Calculated properties

formula  symmetry  system  method  remark  result  expt.
Ta3MoSi2  Fmm2  -  rSCAN  -  mean density of states in a window of roughly ±0.2 eV centred on E_F 0.731 states/eV per atom  -
CrRh3  Pm-3m  +3.6% uniaxial strain along [111], other dimensions held  r²SCAN  -  mean density of states in a window of roughly ±0.2 eV centred on E_F 1.052 states/eV per atom; mean Fermi velocity ⟨v_F⟩ 4.773 10⁵ m/s; spin polarisation near the Fermi level 24.22 %; maximum site-projected spin moment 3.030 μ_B; strain energy E_s 22.99 meV per atom; axial stress under uniaxial loading (tensile positive) 14.43 GPa  -
Rh2Al3  P-3m1  -  WC  -  mean density of states in a window of roughly ±0.2 eV centred on E_F 0.568 states/eV per atom  -
Mn2CoGe  F-43m  at 4 GPa  r²SCAN  doubtful  mean density of states in a window of roughly ±0.2 eV centred on E_F 0.463 states/eV per atom; mean Fermi velocity ⟨v_F⟩ 2.637 10⁵ m/s; spin polarisation near the Fermi level 91.77 %; maximum site-projected spin moment 3.369 μ_B  -
TaWV2C4  C2/m  on the lattice of ZrWV2C4  r2SCAN+D3(BJ)  doubtful: the average over energy may be far from the value at the Fermi level itself, and can even change the other way  mean density of states in a window of roughly ±0.2 eV centred on E_F 0.438 states/eV per atom  -
Sc2LiCu2  I4/mmm  on the lattice of Sc2PtCu2  r²SCAN  -  mean density of states in a window of roughly ±0.2 eV centred on E_F 0.560 states/eV per atom; Voigt–Reuss–Hill shear modulus 33.08 GPa; Hill-averaged Young's modulus 87.93 GPa; elastic tensor component C11 108.4 GPa; elastic tensor component C12 76.30 GPa; elastic tensor component C13 67.55 GPa  -
Pd3Fe  P63/mmc  -  r2SCAN-L  -  mean density of states in a window of roughly ±0.2 eV centred on E_F 0.575 states/eV per atom; spin polarisation near the Fermi level -53.43 %; maximum site-projected spin moment 3.314 μ_B  Pd3Fe (Cu3Au type, Pm-3m): ordered moment 2.72 μB (for Fe, ordered state)
VTiNbS6  Cm  -2.25% uniaxial strain along [010]  rev-vdW-DF2  -  mean density of states in a window of roughly ±0.2 eV centred on E_F 0.569 states/eV per atom; spin polarisation near the Fermi level 9.37 %; maximum site-projected spin moment 0.879 μ_B; strain energy E_s 4.678 meV per atom; axial stress under uniaxial loading (tensile positive) -3.518 GPa  -